regular Ge-Ge bond with 2 added H in the interfacial region of nitrided GeO2 on Ge(001), 1.1 Å on the germanium side of interface no. 2; HISS (remark: one site in one model; the passivant doesn't stay bonded at the defect; its depth differs with its charge; the same calculation in HSE06 missed its lab check); trap energy E_T − E_V for the +2/0 transition, referenced to the Ge valence band: 0.32 eV
H interstitial near the Ge(001) interface with HfO2, HfO2 on the lower Ge(001) face, interface 2, 2.3 Å into the Ge, bonded to 2 Ge for q = +1, to 1 Ge for q = -1; DFT (r2SCAN) (remark: one site in one model; one charge is only metastable; its depth differs with its charge; the same calculation in HSE06 missed its lab check); trap energy E_T − E_V for the +1/-1 transition, referenced to the Ge valence band: -0.40 eV; trap energy E_T − E_V for the 0/-1 transition, referenced to the Ge valence band: -0.99 eV
interstitial H near the interface of SiO2 on Ge(001), 1.0 Å into the amorphous SiO2 from interface 2, bonded to 1 O at charge +1, bonded to 1 O at charge -1; TASK (remark: one site in one model; the H stays a proton, with its electrons on the stack's own atoms; the same calculation in HSE06 missed its lab check); trap energy E_T − E_V for the +1/0 transition, referenced to the Ge valence band: 0.13 eV
an O vacancy near the interface of Al2O3 on Ge(001), 0.6 Å into the amorphous Al2O3 from interface 2, the lower (001) face of Ge against Al2O3, at a site bonded to 1 Al + 2 Ge; DFT (r2SCAN) (remark: one site in one model; a metastable level in HSE06; includes a wider rearrangement of the stack; not converged with the cell's size; the same calculation in HSE06 missed its lab check); trap energy E_T − E_V for the -1/-2 transition, referenced to the Ge valence band: 0.01 eV